Simulation summary

Electrons in KZn(CO3)F in P-6c2 was studied in HSE06 + spin-orbit coupling, where its max. power factor/τ (T = 300 K) equals 3.2 ×10¹⁰ W/(m K² s), its max. power factor/τ (T = 600 K) equals 8.9 ×10¹⁰ W/(m K² s) and its max. power factor/τ (T = 900 K) equals 16 ×10¹⁰ W/(m K² s).